Computed values

When an interstitial H atom (Hᵢ) in rhombohedral As₆Ca₈Sr in #148 is calculated with HSE06, the transition level above valence band (+1/-1) is 0.85 eV and the transition level below conduction band (+1/-1) is 1.20 eV.
When an interstitial H atom (Hᵢ) in hexagonal Be₃F₉RbZn in #188 is calculated with r2SCAN with HSE06 band edges (remark: further charges may be stable), the transition level above valence band (+1/-1) is 5.91 eV and the transition level below conduction band (+1/-1) is 2.89 eV.
When F vacancy in alpha-CaAlF5 in C2/c (site 8f at 0.22 0.02 0.61) is calculated with r2SCAN with HSE06 band edges, the transition level above valence band (+1/0) is 7.13 eV, the transition level below conduction band (+1/0) is 2.50 eV, the transition level above valence band (0/-1) is 8.16 eV and the transition level below conduction band (0/-1) is 1.48 eV.
We ran PBE0 on a S–vacancy defect pair (S_N–V_N) in cubic boron nitride in #216 (remark: S_N–v_N can rearrange into a lower defect) and found that its transition level above valence band (+2/+1) is 3.67 eV.
When a vacancy–H defect pair (V_La–Hᵢ) in hexagonal lanthanum oxide is calculated with PBE0, the transition level above valence band (-2/-4) is 4.50 eV.
When a Cl substitutional on S (Cl_S) in triclinic Ag₁₀S₁₁Si₃ in #2 (Wyckoff position 2i (0.47, 0.5, 0.16)) is calculated with r2SCAN with HSE06 band edges, the transition level above valence band (+1/-1) is 1.68 eV and the transition level below conduction band (+1/-1) is 0.33 eV.
We ran HSE06 on a Pr substitutional on Zn (Pr_Zn) in monoclinic AsSbSnZn in #9 (remark: 4f levels left out) and found that its transition level above valence band (+1/0) is 0.51 eV and its transition level below conduction band (+1/0) is 0.00 eV.
We ran HSE06 on Al on Hf's site next to interstitial H in HfO2 in Pca21 and found that its transition level above valence band (+1/0) is 0.49 eV, its transition level below conduction band (+1/0) is 5.60 eV, its transition level above valence band (0/-2) is 4.48 eV and its transition level below conduction band (0/-2) is 1.60 eV.
We ran DD-RSH-CAM on Ba on Ca's site in Ba3Ca2Si2N6 in C2/c and found that its transition level above valence band (+1/0) is 0.36 eV, its transition level below conduction band (+1/0) is 2.75 eV, its transition level above valence band (0/-1) is 2.88 eV and its transition level below conduction band (0/-1) is 0.23 eV.
When a N substitutional on Se (N_Se) in tetragonal Ba₂HfS₂Se₂ in #139 is calculated with HSE06 (remark: further charges may be stable), the transition level above valence band (0/-1) is 0.32 eV and the transition level below conduction band (0/-1) is 1.09 eV.
When a P antisite on the Zn site (P_Zn) in ordered chalcopyrite zinc tin phosphide is calculated with r2SCAN with HSE06 band edges, the transition level above valence band (0/-1) is 1.33 eV and the transition level below conduction band (0/-1) is 0.34 eV.
When an O substitutional on P (O_P) in rhombohedral CdGa₄P₄S in #160 (crystallographic site 3a located at 0, 0, 0.05) is calculated with HSE06, the transition level above valence band (+1/0) is 1.38 eV, the transition level below conduction band (+1/0) is 0.98 eV, the transition level above valence band (0/-1) is 1.39 eV and the transition level below conduction band (0/-1) is 0.97 eV.